{"formula": "hydroxylated monoclinic ZrO2 (-111) surface with a bridging OH density of 4.5 nm⁻²", "case": "reaction O-H* + Zr(NMe2)4 → O-Zr(NMe2)3* + HNMe2 (Zr(NMe2)4 = tetrakis(dimethylamido)zirconium) at a full inhibitor layer of (dimethylamino)trimethylsilane (bound by SiMe3(NMe2) + H* → SiC3H9* + C2H7N; 3.0 per nm²), slab cell with a surface area of 1.33 nm²", "xc": "HSE06-D3(BJ)//r2SCAN+rVV10", "remark": "not checked against measurements", "reaction energy before product desorption, relative to the separated reactants [eV]": 2.70, "reaction energy including product desorption, relative to the separated reactants [eV]": 1.33}
{"formula": "TaN(10-11) surface reaction TaNI4* → TaNI3* + I* (ε phase, N-terminated slab)", "xc": "rev-vdW-DF2", "remark": "this method puts whole depositions too far uphill", "surface reaction energy ΔE, each adsorbate in its own cell [eV]": -1.30}
{"formula": "the reaction Ru(CH2CHCHCH2)(PhEt)* + O* → Ru(CH2CHCHCH)(PhEt)* + OH* on Ru(0001)", "case": "PhEt: ethylbenzene", "xc": "rev-vdW-DF2", "remark": "this method puts whole depositions too far uphill", "surface reaction energy ΔE, each adsorbate in its own cell [eV]": -0.13}
{"formula": "reaction TiF4* + Si* → TiF3* + SiF* on Si-terminated C54-TiSi2(111)", "xc": "r2SCAN+rVV10//rev-vdW-DF2", "remark": "this method puts whole depositions too far uphill; the surface itself rearranges", "surface reaction energy ΔE, each adsorbate in its own cell [eV]": -0.29}
{"formula": "CH2N* → CH2* + N* on the Si-terminated tetragonal MoSi2(112) surface", "xc": "r2SCAN+rVV10//rev-vdW-DF2", "remark": "not checked against measurements; the surface itself rearranges", "surface reaction energy ΔE, each adsorbate in its own cell [eV]": -0.61}
{"formula": "Ir(111) with a terrace Cl density of 5.9 per nm²", "case": "etch step *IrCl3 + *Cl → IrCl4(g) (the Ir is an adatom, and takes Cl from the terrace), A = 1.02 nm² per surface cell", "xc": "rev-vdW-DF2//r2SCAN+rVV10", "remark": "not checked against measurements", "energy change of the surface reaction up to the adsorbed products, without desorption [eV]": 0.45, "reaction energy to the adsorbed product in its lowest form found [eV]": -0.01}
{"formula": "the reaction SiF2* → SiF* + F* on Si-terminated NbSi2(10-12)", "xc": "RPBE//rev-vdW-DF2", "remark": "not checked against measurements", "surface reaction energy ΔE, each adsorbate in its own cell [eV]": -0.17}
{"formula": "bare amorphous InGaZnO4", "case": "etch step (*F)2(*O)2(*OH)Zn → the surface without it + ZnF2(g) (ZnF2 leaving; once the site has reacted with 2 HF), 1.16 nm² cell", "xc": "ωB97M-V//r2SCAN+rVV10", "remark": "not checked against measurements; one patch of a glass that a learned potential made; other bonds change too", "energy change of reaction through to fully separated products [eV]": 2.99}
{"formula": "amorphous Al2O3 surface bearing 7.2 OH groups per nm²", "case": "reaction O-H* + SiMe2(tBu)(NMe2) → O-SiMe2(tBu)* + HNMe2 (SiMe2(tBu)(NMe2) = (tert-butyl)(dimethylamino)dimethylsilane), slab cell with a surface area of 1.11 nm²", "xc": "optB88-vdW//r2SCAN+rVV10", "remark": "not checked against measurements; one patch of a glass that a learned potential made; the slab has a lower form", "reaction energy before product desorption, relative to the separated reactants [eV]": -1.61, "reaction energy including product desorption, relative to the separated reactants [eV]": -1.12, "energy required to desorb the gaseous product [eV]": 0.49}
{"formula": "clean silicon (001) 2×1 surface with SB steps of the rebonded type", "case": "reaction GeH2(g) → GeH2* (addition to dangling bonds; the Ge atom bridges the two sites) at two neighbouring rebonded atoms at a step's foot (bare Si and bare Si), lateral cell area of 4.73 nm²", "xc": "r2SCAN+rVV10", "remark": "not checked against measurements; a structure isn't fully relaxed; the steps were kept buckled, though a level form with spins is lower in some methods", "reaction energy ΔE, separated reactants → product [eV]": -3.47}
{"formula": "elementary step BH2F* + * → BHF* + H* on Mo(321)", "xc": "rev-vdW-DF2", "remark": "not checked against measurements", "surface reaction energy ΔE, each adsorbate in its own cell [eV]": -0.53}
{"formula": "elementary step SiI3N(C(CH3)(NCH3))(CH3)* → SiI2N(C(CH3)(NCH3))(CH3)* + I* on CsCl-structured RuSi(110) with mixed Ru/Si termination", "xc": "optB88-vdW//rev-vdW-DF2", "remark": "not checked against measurements; a lower, chelated state may have been missed", "surface reaction energy ΔE, each adsorbate in its own cell [eV]": -2.28}
{"formula": "elementary step CHOH* + * → HCO* + H* on Rh(111)", "xc": "optB88-vdW//rev-vdW-DF2", "remark": "not checked against measurements", "surface reaction energy ΔE, each adsorbate in its own cell [eV]": -0.49}
{"formula": "Pt(111) with a terrace Cl density of 5.6 per nm²", "case": "etch step *PtCl3 + *Cl → PtCl4(g) (the Pt is an adatom, and takes Cl from the terrace), A = 1.07 nm² per surface cell", "xc": "rev-vdW-DF2//r2SCAN+rVV10", "remark": "not checked against measurements; its electronic state is in doubt", "energy change of the surface reaction up to the adsorbed products, without desorption [eV]": 0.15, "reaction energy to the adsorbed product in its lowest form found [eV]": -0.02}
{"formula": "the reaction CH3CCH* → CH3CC* + H* on Sc/Si-terminated ScSi(010) (axes c < a < b)", "xc": "RPBE//rev-vdW-DF2", "remark": "not checked against measurements", "surface reaction energy ΔE, each adsorbate in its own cell [eV]": -0.09}
{"formula": "amorphous SiO2 surface bearing 4.1 OH groups per nm²", "case": "reaction [C4H12NSi]* + Mo(C6H6)2 → [C4H12NSi]Mo(C6H6)* + C6H6 at a full inhibitor layer of bis(dimethylamino)dimethylsilane (bound by SiMe2(NMe2)2 + H* → SiC4H12N* + C2H7N; 2.1 per nm²), slab cell with a surface area of 1.45 nm²", "xc": "ωB97M-V//r2SCAN+rVV10", "remark": "not checked against measurements; a structure isn't fully relaxed; one patch of a glass that a learned potential made; the slab has a lower form", "reaction energy including product desorption, relative to the separated reactants [eV]": 1.86}